Simulation summary

rev-vdW-DF2 gives RuCp2 adsorbed on Ru(10-15) precovered with 8.9 NH per nm² (1.69 nm² cell) a longest Ru-C bond length within the adsorbate of 2.19 Å and a longest C-C bond length within the adsorbate of 1.44 Å.